crystal & space group & system & method & remark & result \\
\hline
calcium scandium oxide (CaSc$_{2}$O$_{4}$) & Pnma, orthorhombic & at T = 300 K & r2SCAN & - & lattice thermal conductivity along the a axis 4.8 W/mK; phonon thermal conductivity along b 11 W/mK; κ$_{L}$ along c 4.8 W/mK \\
As$_{4}$BaMg$_{5}$ & P-3m1, trigonal & at T = 300 K & r2SCAN & - & lattice thermal conductivity along the a axis 1.4 W/mK; phonon thermal conductivity along b 1.4 W/mK; κ$_{L}$ along c 1.3 W/mK \\
Ba4Te3Se & Pmmm & at 300 K & r2SCAN+rVV10 & - & lattice thermal conductivity along the a axis 4.3 W/mK; phonon thermal conductivity along b 4.6 W/mK; κ$_{L}$ along c 4.3 W/mK \\
Na2ZnGeO4 & Pc & at 300 K & r2SCAN & - & lattice thermal conductivity along the a axis 6.8 W/mK; phonon thermal conductivity along b 5.1 W/mK; κ$_{L}$ along c 7.4 W/mK \\
BaSrCa2Se4 & P2/m & at 300 K & r2SCAN+rVV10 & - & κ$_{lat}$ 5.5 W/mK; isotopically pure κ$_{ph}$ 5.6 W/mK; lattice thermal conductivity κ$_{L}$ for 100 nm grains 3.4 W/mK; phonon thermal diffusivity 4.0 mm²/s; volumetric specific heat at constant volume 1.36 MJ/(m³ K); heat-capacity-weighted relative anharmonic linewidth (% of phonon frequency) 1.0 \\
MgO$_{4}$Te & Cmmm, orthorhombic & at T = 600 K & r2SCAN & - & lattice thermal conductivity along the a axis 13 W/mK; phonon thermal conductivity along b 4.8 W/mK; κ$_{L}$ along c 22 W/mK \\
sulphotsumoite (Bi$_{3}$STe$_{2}$) & - & at T = 300 K & r2SCAN+rVV10 & - & lattice thermal conductivity along the a axis 1.4 W/mK; phonon thermal conductivity along b 1.4 W/mK \\
Mn$_{2}$S$_{4}$V & P-1, triclinic & at T = 600 K & r2SCAN & metallic, and in good metals electrons carry most of the heat; the lattice part leaves out scattering by electrons, so may be too high & lattice thermal conductivity along the a axis 3.1 W/mK; phonon thermal conductivity along b 3.3 W/mK; κ$_{L}$ along c 3.5 W/mK \\